First-principles data

## CuY2Te [R3m]
DFT-PBEsol results
Debye temperature ΘD from the average sound velocity: 233.9 K

## Cd2SeTe [I-42d]
DFT-PBEsol results
theoretical bandgap: 0.50 eV

## lithium niobite (NbLiO2), +1% biaxial strain in the (10-10) plane
DFT-r2SCAN results
remark: without LO-TO splitting
ω_max(Γ): 707 cm-1

## SiSbH [P3m1]
rev-vdW-DF2 results
electron band mass: 0.26 m_e

## Mo2TaHf [Fm-3m]
DFT-HSE06 results
remark: doubtful: it includes the strain energy of another functional's geometry
formation energy from the elements: -0.01 eV per atom

## Rh3TiY2 [P4/mmm]
HISS results
density of states N(E) averaged over approximately EF ± 0.2 eV: 0.447 states/eV per atom

## GaAlAu4Mg2Ca2 [C222]
DFT-HSE06 results
density of states N(E) averaged over approximately EF ± 0.4 eV: 0.384 states/eV per atom
highest Gamma-point phonon wavenumber of the calculated cell: 308.5 cm-1
alloy formation enthalpy from the I-4m2 parent compounds CaMgAu2Al and CaMgAu2Ga: -0.882 meV/atom

## PdIr2Cr3Zr6 [Cmmm]
DFT-HSE06 results
volume per atom: 17.9 Å^3/atom

## InB2P2Sb [P3m1]
DFT-PBEsol results
lowest ω_opt(Γ) (< 0 if imaginary): 58.07 cm-1

## Sn2BaGe2 [I4/mmm]
PET-OMat-S (machine-learned potential) results
lowest ω_opt(Γ) (< 0 if imaginary): 57.27 cm-1

## Sc2SbAsO6 [R3m]
DFT (LDA) results
volume per atom: 13.9 Å^3/atom

## Sn2Hf [I4/mcm]
DFT (LDA) results
remark: doubtful: it includes the strain energy of another functional's geometry
formation energy from the elements: -0.20 eV per atom

## Ga2GeTe [I-42d], at 4 GPa
MS2 results
theoretical lowest direct bandgap: 0.996 eV

## GaAl2N3 [Immm], at 6 GPa
DFT-PBEsol results
remark: doubtful: two programs disagree under PBEsol
lattice thermal conductivity (κxx + κyy + κzz)/3 at 300 K: 31.69 W/m·K
isotopically pure lattice thermal conductivity κ_pure at 300 K, averaged over x, y and z: 31.95 W/m·K

## PbSiS2Se2 [C2]
DFT-r2SCAN results
theoretical density: 4.419 g/cm^3
avg. NN distance rNN: 2.245 Å
lattice parameter a: 8.362 Å
b-axis lattice constant: 9.689 Å
c: 5.845 Å
∠(a, c) of the conventional cell: 133.5 °

## Zr4Sn3HfP2 [Fmmm]
DFT-PBEsol results
density of states N(E) averaged over approximately EF ± 0.2 eV: 0.843 states/eV per atom